First-principles data

- SiP [R3̄m], 3 GPa: r²SCAN+D3(BJ) minimum optical phonon frequency ω_min at the Γ point (imaginary modes negative) 116.4 cm⁻¹
- Li₄BaAs₂ [R3̄m]: LDA theoretical direct gap E_g,dir 1.105 eV
- V [Im-3m], +1.5% uniaxial strain along [111], other dimensions held: r²SCAN (remark: doubtful) electrical resistivity at 300 K 34 μΩ-cm [measured: unstrained V (Im-3m): resistivity = 19.9 μΩ cm (293 K)]
- CaZn5O6 [P31m]: r²SCAN enthalpy of formation -1.9 eV/atom
- In6GaSb7 [R3m]: PET-MAD-S 1.6 (machine-learned potential) single-crystal elastic constant C44 19.28 GPa, VRH Poisson's ratio 0.289, Vickers hardness H_V from an empirical formula 3.279 GPa, polycrystalline longitudinal elastic wave velocity v_l 3.614 km s⁻¹, transverse wave speed c_T in a polycrystalline solid 1.969 km s⁻¹, Debye temperature from elastic wave velocities 201.6 K
- ordered Mg₀.₅Cd₀.₅GeAs₂ [I4̄]: r²SCAN crystal density 4.841 g/cm3, mean nearest-neighbour distance 2.488 Å, a 5.970 Å, cell parameter along the c axis 11.20 Å, average nearest-neighbor distance at the 4-coordinate Mg site 2.610 Å
- TiCuAg [I4mm]: r²SCAN (remark: without LO-TO splitting) highest optical phonon frequency at Γ 250 cm⁻¹
- chalcopyrite AgAlSe₂ [I4̄2d], +2% uniaxial deformation along [100], cell otherwise fixed: r²SCAN+D4 theoretical bandgap 1.8 eV [measured: unstrained AgAlSe2 (chalcopyrite, I-42d): band gap = 2.55 eV]
- TaRuCo [P6₃/mmc], 3 GPa: HSE V/N 13 A^3/atom
- FeNiZn₂ [P4/mmm]: GGA-PBEsol total magnetic moment per atom 0.5 Bohr magnetons per atom
- In₅AlN₃P₃ [P3m1], +3.6% [0001]/[11̄00] shear strain: r²SCAN minimum optical phonon frequency ω_min at the Γ point (imaginary modes negative) 35.46 cm⁻¹
- TaCo2P2 [P-3m1]: r²SCAN+rVV10 average DOS within approximately ±0.2 eV of the Fermi level 0.501 states/eV per atom
- Ga₂Se₅ [I4/m]: PBEsol+D3(BJ) (remark: doubtful) hole effective mass (harmonic mean over directions) 0.693 m_e
- TaNbCSe₂ [C2/m]: BEEF-vdW V/N 19 A^3/atom
- SrLa₂SnO₆ [R3̄]: HSE theoretical bandgap 5.4 eV
- L12 MnPt₃ [Pm3̄m]: LDA average DOS within approximately ±0.2 eV of the Fermi level 0.928 states/eV per atom, average band velocity magnitude at E_F 3.704 10⁵ m/s, electron spin polarization in an energy window around E_F 40.13 %, maximum local spin moment 3.447 Bohr magnetons [measured: ordered moment = 3.64 μB (Cu3Au type, for Mn)]